At the DFT (PBEsol) level, a (110)-oriented surface of monoclinic Mg₂PdAu₈ (C2/m, #12) (3.9 Å film) shows an electronic DOS in a window of about ±0.2 eV centered on the Fermi energy of 0.287 states/eV per atom.
At the DFT (PBEsol) level, tetragonal MnFe₂Ni (I4/mmm, #139) (remark: doubtful) shows an electronic DOS in a window of about ±0.2 eV centered on the Fermi energy of 0.948 states/eV per atom, an average v_F of 2.644 10⁵ m/s, an electron spin polarization in an energy window around E_F of -27.14 %, a Hill-averaged shear modulus G_H of 125.6 GPa, an isotropic Young's modulus in the Voigt–Reuss–Hill (VRH) scheme of 310.5 GPa and an elastic tensor component C11 of 307.9 GPa.
According to DFT (PBEsol), a (112̄0)-oriented surface of rhombohedral Co₃Al₄ (R3m, #160) (6.8 Å film) has an electronic DOS in a window of about ±0.2 eV centered on the Fermi energy of 0.827 states/eV per atom, an electron spin polarization in an energy window around E_F of -42.74 % and a maximum site-projected spin moment of 1.544 μB.
According to mBEEF, tetragonal HfTiTa₂Ge₂ (I4mm, #107) has an electronic DOS in a window of about ±0.2 eV centered on the Fermi energy of 0.475 states/eV per atom.
According to DFT (PBEsol), the (101) surface of Mg5Cu4Zn (P4/mmm) (9.2 Å film) has an electronic DOS in a window of about ±0.2 eV centered on the Fermi energy of 0.359 states/eV per atom.
At the DFT (PBEsol) level, the (001) surface of Au3Ag2In2 (P-1) (13.2 Å film) (remark: doubtful) shows an electronic DOS in a window of about ±0.2 eV centered on the Fermi energy of 0.312 states/eV per atom.
According to r2SCAN+D3(BJ), the (100) surface of CaMgPt2Al (I-4m2) (10.2 Å film) (remark: doubtful) has an electronic DOS in a window of about ±0.2 eV centered on the Fermi energy of 0.383 states/eV per atom.
At the SOGGA level, a (010)-oriented surface of monoclinic Sr₂Ag₂Ge (C2/c, #15) (6.0 Å film) shows an electronic DOS in a window of about ±0.2 eV centered on the Fermi energy of 0.712 states/eV per atom.
According to r2SCAN+rVV10, a sheet of Ni2TeSe3 (R-3m) (1 layer) (remark: doubtful) has an electronic DOS in a window of about ±0.2 eV centered on the Fermi energy of 0.450 states/eV per atom.
At the SCAN+rVV10 level, rhombohedral Ti₂RhC (R3̄m, #166) shows an electronic DOS in a window of about ±0.2 eV centered on the Fermi energy of 0.604 states/eV per atom and an average v_F of 3.384 10⁵ m/s.
At the optB88-vdW level, a (101)-oriented surface of tetragonal LaSc₂In₃ (P4/mmm, #123) (10.3 Å film) shows an electronic DOS in a window of about ±0.2 eV centered on the Fermi energy of 0.932 states/eV per atom.
At the DFT-LDA level, tetragonal Ga₂Sn₂Bi (P4/mbm, #127) shows an electronic DOS in a window of about ±0.2 eV centered on the Fermi energy of 0.481 states/eV per atom.